Computed values

| Crystal | Functional | Si-Cl distance in the transition state (breaking bond) [Å] | Magnitude of the transition state's imaginary frequency (rigid slab) [cm-1] | Net Bader charge on the adsorbate in the transition state [e] | Zero-point correction to the forward barrier [eV] |
|---|---|---|---|---|---|
| the reaction SiClF2* → SiF2* + Cl* on Ni/Si-terminated NiSi(010) (axes b < a < c) | rev-vdW-DF2 | 2.81 | 40 | -0.50 | -0.03 |